Computed values

DD-r²SCANH with spin-orbit coupling predicts that monoclinic PbNaRbO3 (C2/c) has a DD-r²SCANH E_g(min. direct) − E_g(fundamental) of 0.00 eV.
DD-r²SCANH gives Ho3CuGeS7 (P63) (remark: 4f levels left out) a DD-r²SCANH E_g(min. direct) − E_g(fundamental) of 0.00 eV.